Crystal	Symmetry	Case	Theory	Remark	Result
(10-14)-oriented YHfN2 surface	R-3m, no. 166	-	DFT-r2SCAN	-	meta-GGA (r2SCAN) adsorption energy for *H -0.36 eV
CaMg7Hg8O16	C2/m	-	B3LYP	-	formation energy from the elements -1.63 eV per atom
Sc6RuBi2	P-62m, no. 189	-	r2SCAN+rVV10	-	theoretical electronic band gap 0.00 eV
BeZnSi2As4	I-4	-	r2SCAN+rVV10	-	net magnetic moment μ 0.00 μ_B/atom
(10-10)-oriented Ir2Sn3 surface	P63/mmc, no. 194	-	DFT-PBEsol	-	surface formation energy 1.13 J m-2
Cu4Mo5O17	P-1, no. 2	-	DD-RSH-CAM with spin-orbit coupling	-	theoretical electronic band gap 2.18 eV
Cs2Bi4Se7	P21/m	-	HSE06 with spin-orbit coupling	-	theoretical electronic band gap 0.67 eV
UZr3N4	P2/c	temperature: 1600	PET-OMat, by classical dynamics at 300 K	-	coefficient of linear thermal expansion (CLTE) at 300 K from MD simulations using a universal machine-learning potential 8.7 ×10⁻⁶ K⁻¹
MgSiO3	Pbcn	interstitial Mg	the study of a defect (r2SCAN, against HSE06's band edges)	-	defect formation energy (DFE) with E_F at the center of the band gap, under defect-favoring growth conditions 1.47 eV; energy to form the interstitial from its elemental reservoir at a mid-gap Fermi level -0.23 eV
Be8PbSn7As12P4	P1	(011) surface	DFT-r2SCAN	may be polar	surface formation energy 0.90 J m-2
(210)-oriented Ni2ZnSb surface	Fm-3m, no. 225	without spin polarization	DFT-r2SCAN	-	surface formation energy 0.88 J m-2
Ga2SnTe4	I-4, no. 82	-	HSE06 with spin-orbit coupling where it matters, at 300 K	-	hole density-of-states effective mass (HSE06) 1.71 mₑ
(210)-oriented Nb6IrGa surface	Pm-3, no. 200	-	DFT-r2SCAN	-	work function φ 4.11 eV
HfCoCu	Cmcm	(130) surface	DFT-r2SCAN	-	meta-GGA (r2SCAN) adsorption energy for *H -0.864 eV
LaYO2(O2)	Cm	-	DFT-HSE06	-	theoretical minimum direct band gap 5.59 eV; theoretical E_g (with SOC) 5.51 eV
AgCuSnTe3	Cc	-	DFT-HSE06	-	theoretical electronic band gap 0.35 eV
MgNi7B16O32	C2	-	r2SCAN+U	-	rigidity modulus 124 GPa; elastic modulus (E) 309 GPa
SrPm4S5	R-3m, no. 166	-	DFT-r2SCAN	-	V/N 23.9 Å³/atom
Rb2TeS	Pnma	-	r2SCAN+rVV10	-	net magnetic moment μ 0.00 μ_B/atom
Zn2Si2SbAs3	C2, no. 5	gap: G0W0, wavelength: 589, thickness: 500	r2SCAN with spin-orbit coupling, by independent particles and with the shift to G0W0's gap, where absorption reaches 1 per μm	-	photon energy at which the absorption coefficient reaches 1 μm⁻¹ with spin-orbit coupling 1.65 eV
(110)-oriented chalcopyrite BeSiN2 surface	-	-	DFT-r2SCAN	-	surface formation energy 2.72 J m-2
Sn5Te6	R-3m, no. 166	-	DFT-r2SCAN	-	formation energy from the elements -0.25 eV per atom
InAlO2	R-3m, no. 166	-	DFT-r2SCAN	-	formation energy from the elements -2.40 eV per atom
Fe3Ir2	C2/m, no. 12	neutral vacant Fe site, in the iron-rich limit	DFT-r2SCAN	-	E_f 1.89 eV